Sc3Pt2Au (space group P4/mmm), neutral Sc-on-Pt antisite, 24-atom cell, from the pure elements by r2SCAN+SOC → formation energy 2.62 eV
MgCd4HgTe6 (space group Cm), neutral V_Cd defect (site 3 of 4), 36-atom cell, from the pure elements by PET-MAD-S 1.6 (machine-learned potential) → formation energy 2.43 eV
WMo2Cr (space group P4mm), Ta_W defect, 1 in 8 by r2SCAN+SOC → substitution energy -0.54 eV
Co3IrAl2Ga2 (space group Pmmm) by LDA (remark: doubtful: it includes the strain energy of another functional's geometry) → energy of mixing from Co3IrAl4 and Co3IrGa4 in the Pmmm structure 1.303 meV/atom